Calculated properties

Task: estimate the r²SCAN + T-matrix and Boltzmann transport result for Ir incorporated on the C sublattice in 4H-carborundum (polytype 4H, cubic (k) C site, charge state +1, N_def = 1E20 cm^-3, carrier scattering of phonons omitted) (remark: this method missed its lab check on dopants that give free carriers).
Answer: average inverse relaxation time for phonon-defect scattering at 2 THz (mass term only) 4.9 ns⁻¹, average inverse relaxation time for phonon-defect scattering at 3 THz (mass term only) 64 ns⁻¹, average inverse relaxation time for phonon-defect scattering at 4 THz (mass term only) 810 ns⁻¹, average inverse relaxation time for phonon-defect scattering at 6 THz (mass term only) 140 ns⁻¹, average inverse relaxation time for phonon-defect scattering at 8 THz (mass term only) 63 ns⁻¹ and average inverse relaxation time for phonon-defect scattering at 12 THz (mass term only) 80 ns⁻¹